Simulation summary

methylated a-SiO2 representing SiOCH, with surface densities of 2.8 nm⁻² for Si-CH3 and 1.4 nm⁻² for OH, reaction O-H* + Ru(EtCp)(NC4H4) → O-Ru(EtCp)* + pyrrole (Ru(EtCp)(NC4H4) = (ethylcyclopentadienyl)(pyrrolyl)ruthenium) at a full inhibitor layer of (dimethylamino)trimethylsilane (bound by SiMe3(NMe2) + H* → SiC3H9* + C2H7N; 0.7 per nm²), supercell area 1.45 nm², p_gas = 10 Pa by transition-state theory on optB88-vdW//r²SCAN+rVV10 (remark: not checked against measurements; from a constrained structure, not a true saddle; one patch of a glass that a learned potential made; the slab may have a lower form; the true top may be higher; with estimated vibrations) → log10 of the net turnover frequency in s⁻¹ at 150 °C, neglecting competing reactions -10.5, log10 of the net turnover frequency in s⁻¹ at 250 °C, neglecting competing reactions -7.8, log10 of the net turnover frequency in s⁻¹ at 350 °C, neglecting competing reactions -6.1
amorphous Al2O3 film surface with an areal OH density of 7.2/nm², reaction [C2H5O]* + Mo(PhEt)2 → [C2H5O]Mo(PhEt)* + PhEt (Mo(PhEt)2 = bis(ethylbenzene)molybdenum) at a full inhibitor layer of ethanol (bound by EtOH + OH* → C2H5O* + H2O; 5.4 per nm²), supercell area 1.11 nm², p_gas = 10 Pa by transition-state theory on rev-vdW-DF2//r²SCAN+rVV10 (remark: not checked against measurements; an unconfirmed saddle; crowded by its periodic images; one patch of a glass that a learned potential made; the separated products may be too high; the slab has a lower form; with estimated vibrations) → log10 of the net turnover frequency in s⁻¹ at 150 °C, neglecting competing reactions -29.8, log10 of the net turnover frequency in s⁻¹ at 250 °C, neglecting competing reactions -24.6, log10 of the net turnover frequency in s⁻¹ at 350 °C, neglecting competing reactions -21.0
amorphous Si3N4 with 4.3 NH2 and 4.3 NH per nm², reaction N-H* + HfCl4 → N-HfCl3* + HCl at a full inhibitor layer of pivalic acid (bound by tBuCOOH + NH2* → C5H9O2* + NH3; 3.4 per nm²), less one molecule per cell,, 1.16 nm² cell, gas at 10 Pa by transition-state theory on optB88-vdW//r²SCAN+rVV10 (remark: not checked against measurements; from a constrained structure, not a true saddle; its edge-sharing tetrahedra may be unusually reactive; one patch of a glass that a learned potential made; the slab has a lower form; the true top may be higher; with estimated vibrations) → log10 of the net turnover frequency in s⁻¹ at 150 °C, neglecting competing reactions -8.9, log10 of the net turnover frequency in s⁻¹ at 250 °C, neglecting competing reactions -6.4, log10 of the net turnover frequency in s⁻¹ at 350 °C, neglecting competing reactions -5.7
bare Ru(0001), reaction Hf(NMe2)4 → C8H23HfN4* + H* (by C-H scission; Hf(NMe2)4 = tetrakis(dimethylamido)hafnium) at a full inhibitor layer of ethanol (bound by EtOH → C2H5O* + ½ H2; 5.7 per nm²), 1.57 nm² cell, gas at 10 Pa by transition-state theory on rev-vdW-DF2//r²SCAN+rVV10 (remark: not checked against measurements; assumes that the H is carried off; the inhibitors move aside, over an unknown barrier; with estimated vibrations) → log10 of the net turnover frequency in s⁻¹ at 150 °C, neglecting competing reactions -20.0, log10 of the net turnover frequency in s⁻¹ at 250 °C, neglecting competing reactions -17.5, log10 of the net turnover frequency in s⁻¹ at 350 °C, neglecting competing reactions -15.7
bare W(110), reaction MoCl5 → MoCl4* + Cl* at a full inhibitor layer of trichloro(propyl)silane (bound by Si(nPr)Cl3 → SiC3H7* + 3 Cl*; 1.3 per nm²), less one molecule per cell,, 1.48 nm² cell, gas at 10 Pa by transition-state theory on optB88-vdW//r²SCAN+rVV10 (remark: not checked against measurements; other bonds change too; the inhibitors move aside, over an unknown barrier; the product can fall back, so it assumes a further step that takes 1 s; with estimated vibrations) → log10 of the net turnover frequency in s⁻¹ at 250 °C, neglecting competing reactions 4.1, log10 of the net turnover frequency in s⁻¹ at 400 °C, neglecting competing reactions 4.0, log10 of the net turnover frequency in s⁻¹ at 550 °C, neglecting competing reactions 3.7